First-principles data

rev-vdW-DF2 predicts that an ordered monolayer of the carboxylic acid C12H24O2 (R-COOH → RCOO* + ½ H2, R = undecyl) on bare Cu(100) substrate (remark: this kind of calculation missed its lab check) has an energetically most favorable coverage on a per-molecule basis (out of 3.94, 4.51 and 5.26) of 4.51 molecules/nm².